compound & space group & system & method & remark & result \\
\hline
monoclinic ZrO2 & P21/c & C on O's site, on the O site with 4 Zr neighbours at a mean 2.21 Å, net spin 1 μB at charge +1 and 0 μB at charge 0, in a metastable form at charge +1 & DD-r²SCAN & one charge is never the lowest (negative U) & generalised configuration coordinate offset ΔQ between the +1 and 0 charge states 2.72 amu^½ Å; max. atomic displacement, +1/0 0.32 angstrom \\
Ge(111), with one H on each top Ge atom & - & etch step (*Ge)GeH3 + HCl(g) → *GeH + GeH3Cl(g) (HCl breaking the last Ge-Ge back bond), 1.25 nm² cell & HSE06-D3(BJ)//r²SCAN+rVV10 with a ωB97M-V cluster correction & r2SCAN+rVV10 missed its lab check on barriers & ΔE‡ relative to the adsorbed reactants 1.70 eV; transition-state energy relative to the separated reactants 1.56 eV; ΔE‡_rev (adsorbed products → TS) 1.85 eV; overall barrier height (greatest energy of any state above any preceding one, desorption steps included) 1.70 eV \\